DFT results

When TiPdSi [P-62m] is calculated with DFT-HSE06 (remark: without LO-TO splitting), the highest zone-center phonon is 376 cm-1.